First-principles data

formula & space group & theory & remark & E$_{onset}$ (direct absorption, α = 1/μm) [eV] & computed blueshift of the absorption onset from the bandgap [eV] & E$_{onset}$ (direct absorption, α = 10/μm) [eV] & α at 589 nm (direct transitions only) [per μm] & maximum theoretical PV efficiency for a 0.5-micrometer-thick absorber (direct absorption only) [%] \\
\hline
Y3SbO7 & P-1 & r2SCAN shifted to the HSE06 gap & - & 5.35 & 0.29 & 5.88 & 0.00 & 0.0 \\
C16H16N2O4S & P21 & r2SCAN+rVV10 shifted to the HSE06 gap & - & 2.89 & 0.16 & 2.94 & 0.00 & 5.5 \\
orthorhombic C$_{5}$H$_{9}$N$_{3}$ & No. 19 & r2SCAN+rVV10 shifted to the HSE06 gap & - & 5.23 & 0.12 & 5.27 & 0.00 & 0.0 \\
monoclinic Bi2 Ge2 O7 & No. 12 & r2SCAN shifted to the HSE06 gap+SOC & - & 3.77 & 0.98 & 4.21 & 0.00 & 1.3 \\
Pb2Cu10O4(SeO3)4Cl7 & Cm & r2SCAN+rVV10 shifted to the HSE06 gap & - & 2.79 & 0.21 & 3.30 & 0.00 & 6.5 \\
CaTaAsO6 & P-31c & r2SCAN shifted to the HSE06 gap & - & 5.10 & 0.53 & 5.48 & 0.00 & 0.0 \\
orthorhombic Cl1 H2 Rb1 & No. 59 & r2SCAN+rVV10 shifted to the HSE06 gap & - & 6.92 & 0.08 & 7.08 & 0.00 & 0.0 \\
trigonal Cl6 Mg1 Na1 Sm1 & No. 163 & r2SCAN+rVV10 shifted to the HSE06 gap & 4f levels left out & 6.35 & 0.18 & 6.55 & 0.00 & 0.0 \\
ferroelectric CDP & - & r2SCAN shifted to the HSE06 gap & - & 8.24 & 1.17 & 8.99 & 0.00 & 0.0 \\
tetragonal F4 La2 S1 & No. 136 & r2SCAN shifted to the HSE06 gap & - & 5.18 & 0.02 & 5.35 & 0.00 & 0.0 \\
monoclinic Nb2 O8 Pu1 & No. 12 & r2SCAN shifted to the HSE06 gap & - & 3.38 & 0.17 & 4.38 & 0.00 & 1.4 \\
Al2O3 & Pbca & r2SCAN shifted to the HSE06 gap & - & 7.71 & 0.04 & 8.42 & 0.00 & 0.0 \\
triclinic C$_{11}$H$_{11}$N$_{3}$O & No. 2 & r2SCAN+rVV10 shifted to the HSE06 gap & - & 4.64 & 0.08 & 4.92 & 0.00 & 0.0 \\
monoclinic trisodium borate (Na$_{3}$BO$_{3}$) & No. 14 & r2SCAN shifted to the HSE06 gap & - & 5.86 & 1.03 & 6.61 & 0.00 & 0.0 \\
rhombohedral Li2 Np1 O6 Y1 & No. 148 & r2SCAN shifted to the HSE06 gap+SOC & - & 2.89 & 0.03 & 4.09 & 0.00 & 5.6 \\
K2Ni(H2P2O7)2·2H2O & P-1 & r2SCAN+U shifted to the HSE06 gap & - & 6.87 & 0.60 & 7.51 & 0.00 & 0.0 \\
rhombohedral Li8 Nb7 O24 Ta1 & No. 146 & r2SCAN shifted to the HSE06 gap & - & 5.11 & 0.07 & 5.32 & 0.00 & 0.0 \\
CsTlCu2I4 & I222 & r2SCAN+rVV10 shifted to the HSE06 gap & - & 3.85 & 0.07 & 3.87 & 0.00 & 0.2 \\
monoclinic C$_{12}$H$_{22}$Si$_{2}$ & No. 14 & r2SCAN+rVV10 shifted to the HSE06 gap & - & 5.40 & 0.07 & 5.41 & 0.00 & 0.0 \\
orthorhombic Li2 Nb2 O7 Sr1 & No. 63 & r2SCAN shifted to the HSE06 gap & - & 4.01 & 0.83 & 4.32 & 0.00 & 1.0 \\
Mg30CrVO32 & P4/mmm & r2SCAN+U shifted to the HSE06 gap & - & 5.48 & 2.69 & 5.55 & 0.00 & 0.2 \\
monoclinic Li3 Pa1 S4 & No. 13 & r2SCAN shifted to the HSE06 gap & - & 2.83 & 0.05 & 3.00 & 0.00 & 6.4 \\
CoCl2·4H2O & P21/c & r2SCAN+U+rVV10 shifted to the HSE06 gap & - & 5.22 & 0.33 & 6.23 & 0.00 & 0.0 \\
monoclinic C2 O6 Pr1 Rb1 & No. 15 & r2SCAN shifted to the HSE06 gap & 4f levels left out & 6.72 & 0.74 & 7.39 & 0.00 & 0.0 \\
orthorhombic lanthanum orthotellurate (La$_{2}$TeO$_{6}$) & No. 19 & r2SCAN shifted to the HSE06 gap & - & 5.41 & 0.39 & 5.96 & 0.00 & 0.0 \\
monoclinic Cr1 Cu1 H12 N4 O4 & No. 15 & r2SCAN+rVV10 shifted to the HSE06 gap & - & 3.42 & 0.05 & 3.54 & 0.00 & 1.0 \\
monoclinic C$_{8}$H$_{4}$Cu$_{3}$IN$_{8}$ & No. 12 & r2SCAN+rVV10 shifted to the HSE06 gap & - & 3.19 & 0.12 & 3.70 & 0.00 & 2.7 \\
CsRa2I5 & Immm & r2SCAN+rVV10 shifted to the HSE06 gap & - & 4.32 & 0.25 & 5.18 & 0.00 & 0.0 \\
monoclinic Cl5 Mg4 N1 & No. 12 & r2SCAN+rVV10 shifted to the HSE06 gap & - & 4.95 & 0.13 & 5.74 & 0.00 & 0.0 \\
Nb3Sb3O13 & Cm & r2SCAN shifted to the HSE06 gap & - & 4.07 & 0.17 & 4.23 & 0.00 & 0.0 \\
triclinic C$_{12}$H$_{17}$ClO$_{3}$ & No. 2 & r2SCAN+rVV10 shifted to the HSE06 gap & - & 5.28 & 0.05 & 7.14 & 0.00 & 0.0 \\
monoclinic H1 Ho1 O5 S1 & No. 14 & r2SCAN shifted to the HSE06 gap & 4f levels left out & 7.91 & 0.22 & 8.14 & 0.00 & 0.0 \\